Computed values

compound & symmetry & system & method & remark & result \\
\hline
ordered Hf$_{0.5}$Zr$_{0.5}$O$_2$ & Pc, #7 & La atom occupying a Hf lattice site adjacent to a W atom occupying a Hf lattice site, defect with net charge +1 in the polar orthorhombic polymorph, (001) planes occupied alternately by hafnium and zirconium & r²SCAN & such values missed their lab check, which had only other elements & Zr 3d E$_B$(defective) − E$_B$(pristine) in the initial-state picture for an atom 4.6 Å from the defect centre 0.23 eV \\
monoclinic ZrO$_2$ & - & Ge atom occupying a Zr lattice site adjacent to a Si atom occupying a Zr lattice site, defect charge of 0 & r²SCAN & such values missed their lab check, which had only other elements & Zr 3d E$_B$(defective) − E$_B$(pristine) in the initial-state picture for an atom 4.1 Å from the defect centre 0.28 eV \\